Computed values

- In$_{2}$O$_{3}$ (amorphous), In atom (neighbours O at 2.13, 2.16, 2.16, 2.21 and 2.22 Å; H at 1.89 Å; nearest metal In at 3.01 Å; 1.89 Å from the defect) at two interstitial H from a split H2 (charge 0; as one H on metal and a hydroxyl; the metals nearest to either H are In at 1.9 Å, In at 2.1 Å, In at 2.6 Å, In at 2.6 Å and In at 3.1 Å): HSE06 ΔSCF on r2SCAN geometries (remark: not checked against measurements; a learned potential made the glass; includes a lasting rearrangement of the glass) ΔE$_{B}$(In 3d) with respect to the pristine-film In average -0.27 eV